Compound  Space group  Functional  Elastic Debye temperature [K]
orthorhombic AgCu2Al4  Cmmm  DFT (PBEsol)  229.7
rhombohedral Cd3HgSeTe3  R3m  HISS  169.6
orthorhombic TiNbAl6  Cmmm  DFT (PBEsol)  662.1
monoclinic GaAlB2Sb4  Cm  DFT (PBEsol)  332.7